Computed values

Crystal  Symmetry  Method  Result
LaY2Lu3O9  Cm  r²SCAN  V/N 13.8 Å³/atom
CsGeSbI6  P312  HSE06  V/N 51.0 Å³/atom
V2Ru4ZnSi  P4/nmm  GGA-PBEsol  computed bandgap energy 0.00 eV
Ta3Ir3Ge2Si  P-62m  optB88-vdW  computed bandgap energy 0.00 eV